Calculated properties

A neutral missing Zn atom (site 2 of 3) in BaPtZn4 in Pmma, orthorhombic (24 atoms per supercell, pure elements as reference) was studied in DFT-HSE06 (remark: doubtful: it includes the strain energy of another functional's geometry), where its formation energy E_f equals 0.58 eV. Within DFT-PBEsol, the (10-10) facet of Ca3Mg3In2 in P-62m, hexagonal (film thickness 6.9 Å) is found to have a surface energy γ of 0.84 J m⁻². Within DFT-HSE06, neutral N at an interstitial site in Co2Pt5Ni5 in C2/m, monoclinic (36 atoms per supercell, pure elements as reference) (remark: doubtful: it includes the strain energy of another functional's geometry) is found to have a formation energy E_f of 1.65 eV. Within HSE06+D3, Zr4S7Se in Cm, monoclinic is found to have a mean interlayer spacing ⟨d⟩ of 6.069 Å. Within r²SCAN+D3(BJ)-ATM, the (11-20) surface of ZrCuGa in P-6m2 (6.2 Å film) (remark: doubtful: it includes the strain energy of another functional's geometry) is found to have a surface energy γ of 2.17 J m⁻². The (110) facet of Y5Ag in P4/mmm, tetragonal (film thickness 5.0 Å) was studied in DFT-r2SCAN, where its surface energy γ equals 0.92 J m⁻². A (10-10) film of Fe3Al (about 9 Å thick ({10-10} on the underlying hexagonal axes), with Ru for the outermost Fe) was studied in DFT-PBEsol, where its electronic density of states near the Fermi level (within about 0.2 eV) equals 0.904 states/eV per atom, its spin polarisation of the electronic states near the Fermi level equals 6.19 % and its maximum atom-resolved spin moment equals 2.037 Bohr magnetons. TaS2H in R3m, rhombohedral was studied in DD-RSH-CAM, where its calculated widest band gap in the vicinity of the Fermi level equals 2.727 eV and its calculated E_gap (HOMO-LUMO) equals 2.727 eV. Within AM05, BaSrLaO3 in C2/c is found to have an electronic density of states near the Fermi level (within about 0.4 eV) of 0.264 states/eV per atom. Within HSEsol, the (100) facet of Sr2In2O5 in C2/m, monoclinic (film thickness 4.8 Å) is found to have an ionisation energy of 4.62 eV. Within DFT-r2SCAN, Cu3Si2 in R-3m is found to have an electronic density of states near the Fermi level (within about 0.2 eV) of 0.239 states/eV per atom. Within DFT-PBEsol, a neutral missing Zr atom (4-fold site) in Zr3SiO8 in I-42m, tetragonal (24 atoms per supercell, pure elements as reference) is found to have a formation energy E_f of 16.48 eV. Within DFT-PBEsol, Cr2CoGaO6 in R3 is found to have a Hill-averaged shear modulus GH of 106.5 GPa, a Hill-averaged Young's modulus of 278.4 GPa, a C11 of 384.9 GPa and a C12 of 178.0 GPa. chromium nitride (CrN) in I4/mmm, tetragonal was studied in PBEsol+DMFT, where its largest paramagnetic-state d-shell local moment at long times equals 2.672 Bohr magnetons and its largest instantaneous d-shell magnetic moment equals 2.920 Bohr magnetons. Neutral N at an interstitial site in MgSc2Zn in P4mm, tetragonal (32 atoms/cell) was studied in mBEEF, where its electronic density of states near the Fermi level (within about 0.4 eV) equals 0.834 states/eV per atom. Within PET-OMat-S (machine-learned potential), the (010) facet of ScWO4 in Cmmm, orthorhombic (film thickness 6.9 Å) is found to have a surface energy γ of 0.60 J m⁻².